First-principles data

When tetragonal BiScO2Te (I4mm) is calculated with LDA, the theoretical band gap is 0.49 eV.

We ran PBE on trigonal AlGaIn4N6 (P3m1) and found that its theoretical band gap is 0.37 eV.

When an isolated sheet of InSbSTe2 is calculated with PBE, the theoretical band gap is 0.53 eV.

When rhombohedral FeBi2ScO6 (R3) is calculated with HSEsol (remark: not the ground state; doubtful: the step to a band edge, which was taken from another method's bands, may not hold here), the theoretical band gap is 3.43 eV.

We ran HSE06@PBE on trigonal MoW2Te6 (P3m1) and found that its theoretical band gap is 1.25 eV.

We ran HSE06@PBE on trigonal Zn3PbMg2Te6 (P3m1) (fixed Mg2HgZn3Te6 cell) and found that its theoretical band gap is 1.59 eV.

When trigonal In4TeSeS2 (P3m1) (ordered, space group P3m1, 25% unlike pairs) is calculated with HSE06@PBE, the theoretical band gap is 0.71 eV.

We ran optB88-vdW on tetragonal NbZrCN (P4mm) (ordered, space group P4mm, 33% unlike pairs) and found that its theoretical band gap is 0.00 eV.

We ran PBEsol on monoclinic NbTaNa2O6 (Pm) and found that its theoretical band gap is 2.18 eV.

We ran HSE06 on cubic BiTlCs2Br6 (Fm-3m) ((001) biaxial strain, ε = +1.5%) and found that its theoretical band gap is 2.44 eV.

We ran HSE06@PBE on cubic perovskite lanthanum aluminum oxide ((111) biaxial strain, ε = +1.2%) and found that its theoretical band gap is 5.10 eV. In experiments on unstrained LaAlO3 (perovskite, R-3c), the band gap is 5.6 eV.

When Ge5Si3 (P3m1) (+3.6% uniaxial strain along [1-100], other dimensions held) is calculated with PBE0 (remark: doubtful: the step to a band edge, which was taken from another method's bands, may not hold here), the theoretical band gap is 0.00 eV.

When orthorhombic ordered Sn0.75Ge0.25O2 (Pmmm) (shear strain of +2.25% between the [001] and [010] directions) is calculated with revPBE+D3, the theoretical band gap is 0.43 eV.

When CdAl2S4 (Fd-3m) (on the lattice of CdAl2Se4) is calculated with HSE06@PBE, the theoretical band gap is 2.33 eV. In the lab, unstrained CdAl2S4 (tetragonal, I-4) shows a band gap of 4.2 eV (approximate).

We ran GW (G₀W₀@PBE) on rhombohedral aluminium oxide (R3m) and found that its theoretical band gap is 6.58 eV. In the lab, Al2O3 (phase not stated) shows a band gap of 8.8 eV.

We ran WC on hexagonal hafnium disulphide (P63mc) and found that its theoretical band gap is 0.86 eV. In experiments on HfS2 (P-3m1), the band gap is 1.9 eV.

We ran PBE+D4 on monoclinic Au4N3H3 (C2) (fixed Au4N3F3 cell) and found that its theoretical band gap is 0.00 eV.

When cinnabar-type mercuric telluride is calculated with HSE06@PBE, the theoretical band gap is 0.70 eV. In experiments on HgTe (phase not stated), the band gap is 0.0 eV (zero-gap material).

When orthorhombic Sn3HfO8 (Cmmm) is calculated with HSE06, the theoretical band gap is 3.66 eV.

When TiSiO4 (P2) (-1.5% biaxial strain in the (001) plane) is calculated with HSE06, the theoretical band gap is 5.81 eV.

When LaTi2SbO6 (Cm) (at 4 GPa) is calculated with SCAN, the theoretical band gap is 0.00 eV.

When tetragonal Cd2K2Cl3I3 (P-4m2) is calculated with HSE06, the theoretical band gap is 1.99 eV.

We ran HSE06@PBE on orthorhombic MoHfO5 (Pmn21) (under uniaxial strain of +2.4% in the [010] direction, other dimensions fixed) and found that its theoretical band gap is 2.37 eV.

When hexagonal barium diiodide is calculated with GLLB-SC, the theoretical band gap is 5.39 eV.

When tetragonal CdTeMoO6 (P-421m) ((001) biaxial strain, ε = -3%) is calculated with rev-vdW-DF2, the theoretical band gap is 2.95 eV. As measured, unstrained CdTeMoO6 (tetragonal, P-421m) has a band gap of 3.59 eV.

We ran PBE on Al2AsSb (R3m) and found that its theoretical band gap is 0.38 eV.

We ran PBE+SOC on Nb4VC5 (R-3m) (at 2 GPa) and found that its theoretical band gap is 0.00 eV.

We ran HSE06@PBE on tetragonal InYF6 (P4/mmm) and found that its theoretical band gap is 6.73 eV.

We ran r2SCAN on orthorhombic NbTa2VC4 (Pmm2) (-0.75% [100] uniaxial strain) and found that its theoretical band gap is 0.00 eV.

We ran r²SCAN0 on HfVO4 (P-4m2) and found that its theoretical band gap is 2.27 eV.

When tetragonal Al3IrRu4Ti2 (P4mm) ((001) biaxial strain, ε = -0.8%) is calculated with PBEsol, the theoretical band gap is 0.00 eV.

We ran r2SCAN on fluorite-type CoSi2 (Fm-3m) (+2% uniaxial strain along [111], other dimensions held) and found that its theoretical band gap is 0.00 eV.